Computed values

With optB88-vdW//rev-vdW-DF2, we obtain for the surface reaction BN(C(CH₃)(NCH₃))(CH₃)(ads) → Me-amd(ads) + B(ads) on Ru(101̄1) (Me-amd: N,N'-dimethylacetamidinate) (remark: the same calculation in rev-vdW-DF2 missed its lab check) an activation energy from the adsorbed reactant of 1.11 eV.
Calculations on the reaction CH2CO* → CH2* + CO* on Mo(111) with RPBE//rev-vdW-DF2 yield an activation energy from the adsorbed reactant of 0.74 eV and a TS energy vs. gas-phase reactant of -1.15 eV.
Calculations on the surface reaction SiCl₂CH₂CHCH₂_ads → SiClCH₂CHCH₂_ads + Cl_ads on CoSi(100), Co/Si termination with optB88-vdW//rev-vdW-DF2 (remark: the same calculation in rev-vdW-DF2 missed its lab check) yield an activation energy from the adsorbed reactant of 0.40 eV.
With RPBE//rev-vdW-DF2, we obtain for the reaction Ir(EtCp)(cod)* → Ir(cod)* + (EtCp)* on Si-terminated IrSi(011) (axes b < a < c) (cod: 1,5-cyclooctadiene) (remark: the barrier may be far too high, as the path may not begin at the reactant's lowest pose; DFT didn't follow the whole path; the reactant is unbound in this method, so this means little) an activation energy from the adsorbed reactant of 1.42 eV.
With RPBE//rev-vdW-DF2, we obtain for H loss from cyclo[CCH₂CH₂CHCHCH₂CH₂CH]* to the surface, giving cyclo[CCH₂CH₂CHCCH₂CH₂CH]* + H*, on Ir(111) an activation energy from the adsorbed reactant of 0.30 eV.
With rev-vdW-DF2, we obtain for the elementary step Pt(CH₂CHCH₂)* + * → Pt(CH₂CHCH)* + H* on Pt(111) (remark: this method missed its lab check; the barrier may be too low, as DFT didn't follow the whole path) an activation energy from the adsorbed reactant of 0.68 eV.
With rev-vdW-DF2, we obtain for the decomposition of adsorbed SiCl₃N(C(CH₃)(NCH₃))(CH₃) to adsorbed N,N'-dimethylacetamidinate and adsorbed SiCl₃ over Si-terminated NiSi₂(111) (Me-amd: N,N'-dimethylacetamidinate) (remark: this method missed its lab check; a lower, chelated state may have been missed; only an estimate, as no saddle converged) an activation energy from the adsorbed reactant of 0.99 eV.
With rev-vdW-DF2, we obtain for the dissociation of Mo(HCl)(NH)Cl₄* into Mo(NH)Cl₄* and HCl* on Mo/N-terminated β-Mo₂N(001) (remark: this method missed its lab check) an activation energy from the adsorbed reactant of 0.41 eV.
Calculations on the reaction Zr(MeCp)* → Zr(cyclo[C(CH2)CHCHCHCH])* + H* on Si-terminated ZrSi2(021) (axes c < a < b) with r2SCAN+rVV10//rev-vdW-DF2 (remark: the same calculation in rev-vdW-DF2 missed its lab check; the barrier may be too low, as DFT didn't follow the whole path) yield an activation energy from the adsorbed reactant of 1.31 eV.
With r2SCAN+rVV10//rev-vdW-DF2, we obtain for the surface reaction SiH₂CH₃* → SiHCH₃* + H* on the Ni-terminated δ-Ni₂Si(100) surface (axes b < a < c) (remark: the same calculation in rev-vdW-DF2 missed its lab check; the top lies below the separated reactants or products) an activation energy from the adsorbed reactant of 0.39 eV.
With RPBE//rev-vdW-DF2, we obtain for the reaction Al(iPr-amd)(C2H5)* → Al(iPr-amd)* + C2H5* on Al/Ni-terminated NiAl(110) (iPr-amd: N,N'-diisopropylacetamidinate) an activation energy from the adsorbed reactant of 0.44 eV.
With r2SCAN+rVV10//rev-vdW-DF2, we obtain for the elementary step Al(N(CH₃)₂)I* → N(CH₃)₂* + AlI* over Al₃Sc(111) (Al/Sc-terminated) (remark: the same calculation in rev-vdW-DF2 missed its lab check) an activation energy from the adsorbed reactant of 0.76 eV.
Calculations on the surface reaction SiCl₂N(CH₃)₂_ads → SiClN(CH₃)₂_ads + Cl_ads on NiSi(111), Ni/Si termination with optB88-vdW//rev-vdW-DF2 (remark: the same calculation in rev-vdW-DF2 missed its lab check) yield an activation energy from the adsorbed reactant of 0.88 eV.
Calculations on CH₃N(C)CHCH₂N(CH₂)CH₂* → CH₃N(C)CHCH₂* + CH₂NCH₂* on Al/Co-terminated CoAl(110) with optB88-vdW//rev-vdW-DF2 (remark: the same calculation in rev-vdW-DF2 missed its lab check) yield an activation energy from the adsorbed reactant of 0.85 eV.
With optB88-vdW//rev-vdW-DF2, we obtain for the splitting of adsorbed Ta(NH)Cl₄ into adsorbed Ta(NH)Cl₃ and one chlorine adatom on the nitrogen-terminated (101̄1) plane of epsilon-phase TaN (remark: the same calculation in rev-vdW-DF2 missed its lab check; a bond is so stretched that an adsorbate may be little more than its pieces; the path may not begin at the reactant's pose) an activation energy from the adsorbed reactant of 0.07 eV.
Calculations on the CH₂CHCH* → C₂H₂* + CH₂* reaction on silicon-terminated MnP-type RhSi(011) (axes b < a < c) with optB88-vdW//rev-vdW-DF2 (remark: the same calculation in rev-vdW-DF2 missed its lab check) yield an activation energy from the adsorbed reactant of 1.75 eV.
Calculations on the reaction CHC(O)CF(O)O* → CHC(O)CFO* + O* on Cu(111) with RPBE//rev-vdW-DF2 yield an activation energy from the adsorbed reactant of 0.21 eV.
With rev-vdW-DF2, we obtain for *RhCl(PF₃)₂ → *Rh(PF₃)₂ + *Cl on Rh(111) predosed with hydrogen to 5.1 atoms nm⁻² (surface cell area 1.57 nm²) (remark: this method missed its lab check on clean surfaces' barriers; it may split as it lands) an activation energy from the adsorbed reactant of 0.12 eV.
Calculations on the Nb(CH₃O)* → Nb* + CH₃O* step on silicon-terminated NbSi₂(101̄2) with r2SCAN+rVV10//rev-vdW-DF2 (remark: the same calculation in rev-vdW-DF2 missed its lab check; the surface itself rearranges; a much lower path may exist; an earlier saddle may be higher) yield an activation energy from the adsorbed reactant of 1.11 eV.
Calculations on the surface reaction C₂H₅* → CH₃CH* + H* on the Al-terminated γ-TiAl(110) surface with optB88-vdW//rev-vdW-DF2 (remark: the same calculation in rev-vdW-DF2 missed its lab check) yield an activation energy from the adsorbed reactant of 0.87 eV.
With optB88-vdW//rev-vdW-DF2, we obtain for the transfer of SiH₂ from adsorbed cyclo[C(CH₂CH₃)(SiH₂)CHCHCHCH] to the Si-terminated (111) face of CoSi₂ to leave an adsorbed EtCp ligand (remark: the same calculation in rev-vdW-DF2 missed its lab check) an activation energy from the adsorbed reactant of 0.44 eV.
With rev-vdW-DF2, we obtain for H loss from cyclo[CH₂CH₂CH₂CH₂CH₂CH₂]* to the surface, giving cyclo[CH₂CH₂CH₂CH₂CH₂CH]* + H*, on Ni(111) (remark: this method missed its lab check) an activation energy from the adsorbed reactant of 0.73 eV and a TS energy vs. gas-phase reactant of 0.13 eV.
With RPBE//rev-vdW-DF2, we obtain for the reaction Cu(hfac)2* → Cu(CF3C(O)CC(CF3)O)(hfac)* + H* on Al-terminated θ-CuAl2(001) precovered with 1.1 hfac per nm² (1.83 nm² cell, hfac: hexafluoroacetylacetonate) (remark: the surface itself rearranges; the layer rearranges into a higher form than its reference, and a lower one may exist) an activation energy from the adsorbed reactant of 2.43 eV, a TS energy vs. gas-phase reactant of 0.75 eV and a coverage-induced shift of the transition-state energy from its clean-surface value, both relative to the gas phase of 1.69 eV.
Calculations on the reaction CH3CHCHCCH* → CH3CCHCCH* + H* on Al/Ir-terminated IrAl(110) with rev-vdW-DF2 (remark: this method missed its lab check) yield an activation energy from the adsorbed reactant of 0.78 eV and a TS energy vs. gas-phase reactant of -2.07 eV.
Calculations on the elementary step CH₂CHC* + * → CHCHC* + H* on Co(0001) with rev-vdW-DF2 (remark: this method missed its lab check) yield an activation energy from the adsorbed reactant of 0.45 eV.
With optB88-vdW//rev-vdW-DF2, we obtain for the reaction cyclo[C(CH2CH3)(Si)CHCHCHCH]* → (EtCp)* + Si* on Ru/Si-terminated CsCl-type RuSi(110) (remark: the same calculation in rev-vdW-DF2 missed its lab check) an activation energy from the adsorbed reactant of 0.54 eV.
With r2SCAN+rVV10//rev-vdW-DF2, we obtain for the reaction CH3CH2CH2* → CH3CHCH2* + H* on Al/Rh-terminated RhAl(110) (remark: the same calculation in rev-vdW-DF2 missed its lab check) an activation energy from the adsorbed reactant of 0.46 eV.
Calculations on the reaction CH3CHO* → CH3CO* + H* on W(110) with rev-vdW-DF2 (remark: this method missed its lab check) yield an activation energy from the adsorbed reactant of 0.23 eV and a TS energy vs. gas-phase reactant of -1.98 eV.
Calculations on TiCl_ads → Ti_ads + Cl_ads on Al₃Ti(110), Al-terminated with rev-vdW-DF2 (remark: this method missed its lab check) yield an activation energy from the adsorbed reactant of 0.99 eV.
Calculations on the reaction chain-C6* → CCCC* + C2* on Si-terminated C54-TiSi2(111) (chain-C6: a chain of bare carbon atoms) with rev-vdW-DF2 (remark: this method missed its lab check; the surface itself rearranges) yield an activation energy from the adsorbed reactant of 0.99 eV.
Calculations on the surface reaction CH₂C_ads → CHC_ads + H_ads on Ti₅Si₃(0001), Si/Ti termination with r2SCAN+rVV10//rev-vdW-DF2 (remark: the same calculation in rev-vdW-DF2 missed its lab check; run without spin, with rev-vdW-DF2's change with spin added; the program warned about an electronic state) yield an activation energy from the adsorbed reactant of 0.32 eV.
Calculations on the reaction Ti(CH3)Cl3* → TiCl3* + CH3* on N/Ti-terminated TiN(100) with r2SCAN+rVV10//rev-vdW-DF2 (remark: the same calculation in rev-vdW-DF2 missed its lab check) yield an activation energy from the adsorbed reactant of 1.65 eV and a TS energy vs. gas-phase reactant of -2.28 eV.